Q: What does PBEsol give for manganese incorporated on the iron sublattice in iron cobalt boride (FeCoB2) (P2_1/m, No. 11) (25% Mn-doped)?
A: The density of states N(E) averaged over approximately EF ± 0.4 eV is 0.686 states/eV per atom, the near-EF spin polarization is -47.00 %, the net magnetic moment of the simulation cell (spin only) is 4.929 Bohr magnetons and the maximum site-projected spin moment is 1.500 Bohr magnetons.

Q: What does LDA give for tantalum tungsten selenide (TaWSe4) (P-6m2, No. 187)?
A: The density of states N(E) averaged over approximately EF ± 0.4 eV is 0.374 states/eV per atom.

Q: What does r2SCAN give for a neutral Hf interstitial in Hf3Ge2 (P4/mbm) (40-atom cell)?
A: The density of states N(E) averaged over approximately EF ± 0.4 eV is 0.467 states/eV per atom.

Task: estimate the PBEsol result for ordered WGe0.5Si0.5O4 (Cmmm, No. 65).
Answer: density of states N(E) averaged over approximately EF ± 0.4 eV 0.129 states/eV per atom

Task: estimate the r2SCAN+SOC result for ordered PtNi3Ge0.5Si1.5 (Pm, No. 6).
Answer: density of states N(E) averaged over approximately EF ± 0.4 eV 0.364 states/eV per atom

Task: estimate the LDA result for a neutral N interstitial in delta′-NbN (P63/mmc) (36-atom cell).
Answer: density of states N(E) averaged over approximately EF ± 0.4 eV 0.207 states/eV per atom

Q: What does PBE give for tungsten nitride (WN) (P3m1, No. 156) (biaxially strained by +1% in the (0001) plane)?
A: The density of states N(E) averaged over approximately EF ± 0.4 eV is 0.504 states/eV per atom.

Q: What does r2SCAN give for neutral interstitial hydrogen in B1 CTa (32-atom simulation cell)?
A: The density of states N(E) averaged over approximately EF ± 0.4 eV is 0.278 states/eV per atom.

Task: estimate the PBEsol result for lead incorporated on the copper sublattice in calcium copper phosphide (CaCuP) (P6_3/mmc, No. 194) (1-in-8 replacement).
Answer: density of states N(E) averaged over approximately EF ± 0.4 eV 0.286 states/eV per atom

Task: estimate the PBEsol result for a neutral Si vacancy (site 7 of 7) in Si7C3 (Cm) (30-atom cell).
Answer: density of states N(E) averaged over approximately EF ± 0.4 eV 0.195 states/eV per atom

Task: estimate the optB88-vdW result for In2Al2N3P (Pmm2).
Answer: density of states N(E) averaged over approximately EF ± 0.4 eV 0.070 states/eV per atom

Task: estimate the rVV10 result for arsenic incorporated on the tellurium sublattice in CTe2Ti2 (I4/mmm, No. 139) (1-in-10 replacement).
Answer: density of states N(E) averaged over approximately EF ± 0.4 eV 0.672 states/eV per atom